gaseous trifluoroacetic acid (CF3COOH), C atom (bonded to 3 F and C), free molecule by r2SCAN ΔSCF on r2SCAN+rVV10 geometries => C 1s CEBE (vs. vacuum, calibrated to one measured line) 299.13 eV, C 1s binding energy shift relative to C bonded to 4 H in gas-phase CH4 8.29 eV, initial-state contribution to the carbon 1s chemical shift from carbon with 4 bonded hydrogen neighbours in CH4 vapour 8.26 eV, final-state term of ΔBE(C 1s) vs. gas-phase CH4 (reference C bonded to 4 H) 0.03 eV
amorphous In-Ga-Zn oxide (In:Ga:Zn = 2:1:1), In atom (bonded to 6 O; 3.82 Å from the defect) at an O vacancy holding one H (charge +1; as H on metal; the missing O was bonded to 3 In and 1 Ga; nearest metals In at 2.0 Å, Ga at 2.0 Å, In at 2.7 Å, In at 3.3 Å and Ga at 3.6 Å) by r2SCAN meta-GGA (remark: not checked against measurements; a learned potential made the glass; without the cell's charged background, about 0.2 eV higher per unit of positive charge; with the core hole its sign may differ) => initial-state In 1s core-level binding energy shift relative to the In average in the defect-free film 0.12 eV, initial-state chemical shift of the In 1s XPS binding energy from the same atom's defect-free value 0.02 eV
bare bixbyite In2O3(111), reaction In* + TaF5(g) → [1 Ta in In's place, with 2 F adsorbed]* + InF3(g) at a top In atom (originally bonded to 5 O), 1.78 nm² cell by ωB97M-V//r2SCAN+rVV10 (remark: not checked against measurements) => conversion reaction energy 0.25 eV
reaction MoH2Cp2* + O* → MoH2(cyclo[CCHCHCHCH])(Cp)* + OH* on Mo(321) by rev-vdW-DF2 (remark: this method missed its lab check; a much lower path may exist) => E_act vs. separately adsorbed reactants 2.18 eV